RPBE at r²SCAN's lattice predicts that a beryllium dopant on an indium site adjacent to a phosphorus-on-indium antisite defect in InP (indium phosphide) (Cs-symmetric defect, net charge -1) (remark: further local modes may be missing; the cell may be too small) has a ⟨d(Be–P)⟩ (defect Be, 4 neighbors, 64-site cell, 1 k-point) of 2.219 Å and an average P–P bond length over 3 bonds to the defect P in a 64-site supercell with one k-point of 2.346 Å.